Calculated properties

H₄PbNCl₃ [R3] was studied in DFT (r2SCAN), where its static dielectric constant ε_0 equals 16.5. Within DFT (PBEsol), Ba2AlNbO6 [Fm-3m] is found to have a static dielectric constant ε_0 of 25.6. Mg2C3 [Pnnm] (+2.25% shear strain between [001] and [010]) was studied in DFT (r2SCAN), where its static dielectric constant ε_0 equals 10.2. Within DFT (PBEsol), HgCaBaF₆ [Imm2] is found to have a static dielectric constant ε_0 of 10.8. ordered Ga₀.₇₅Al₀.₂₅P₀.₂₅As₀.₇₅ [Pmm2] (ε_biax = +1.5% in the (001) plane) was studied in r2SCAN+D4, where its static dielectric constant ε_0 equals 12.2. Within DFT (r2SCAN), TlKRb₂Br₄ [P2/m] is found to have a static dielectric constant ε_0 of 7.1. Cd2BeZnS3Se [Pm] was studied in DFT (PBEsol) (remark: doubtful), where its static dielectric constant ε_0 equals 9.8. CdCa₂As₂ [Cmc2₁] was studied in DFT (PBEsol) (remark: doubtful), where its static dielectric constant ε_0 equals 19.1. Within DFT (r2SCAN), GaN [R3m] ((0001) in-plane biaxial strain of +1.6%, no out-of-plane cell relaxation) is found to have a static dielectric constant ε_0 of 10.4. When unstrained GaN (wurtzite, P63mc) is measured, the static permittivity is 8.9 (298 K). CsMg₄SbBi₂ [P4/mmm] was studied in DFT (PBEsol) (remark: doubtful), where its static dielectric constant ε_0 equals 16.7. Lu2Pb2O7 [Fd-3m] was studied in DFT (r2SCAN), where its static dielectric constant ε_0 equals 22.1. Pb₃ZrSr₄O₁₂ [P1̄] ((010) in-plane biaxial strain of +1.6%, no out-of-plane cell relaxation) was studied in DFT (r2SCAN), where its static dielectric constant ε_0 equals 28.4. Within DFT (PBEsol), β-TaNO [P21/c] (+0.8% biaxial strain in the (010) plane) is found to have a static dielectric constant ε_0 of 26.4. ordered CsMgP₀.₅Sb₀.₅ [P4mm] was studied in DFT (PBEsol) (remark: doubtful), where its static dielectric constant ε_0 equals 12.8. Within DFT (PBEsol), TiCs₂Br₅I [I4mm] ((110) in-plane biaxial strain of +1%, no out-of-plane cell relaxation) (remark: doubtful) is found to have a static dielectric constant ε_0 of 9.0. ZrMg₂O₄ [C2/m] was studied in DFT (PBEsol), where its static dielectric constant ε_0 equals 15.1. Within DFT (PBEsol), AlScY₂O₆ [R3̄] is found to have a static dielectric constant ε_0 of 26.0. Within DFT (r2SCAN), ZnSe [P3m1] is found to have a static dielectric constant ε_0 of 9.4. In the lab, ZnSe (zincblende, F-43m) shows a static permittivity of 9.2. Zn₄BeSe₂Te₃ [Cm] (at a pressure of 3 GPa) was studied in DFT (r2SCAN), where its static dielectric constant ε_0 equals 9.4. B₂PAs [P4̄m2] (at a pressure of 8 GPa) was studied in SOGGA11 (remark: doubtful), where its static dielectric constant ε_0 equals 10.2. ordered Rb₀.₅K₁.₅ZnAsH [Pm] (-2.4% axial strain in the [001] direction) was studied in DFT (PBEsol), where its static dielectric constant ε_0 equals 10.3. SrPtSO6 [P312] was studied in DFT (PBEsol), where its static dielectric constant ε_0 equals 10.0. ScBa₂O₃F [P4/nmm] was studied in DFT (r2SCAN), where its static dielectric constant ε_0 equals 17.8. Within DFT (PBEsol), TiZn₆O₈ [Fm3̄m] (-1.5% axial strain in the [111] direction) is found to have a static dielectric constant ε_0 of 29.4.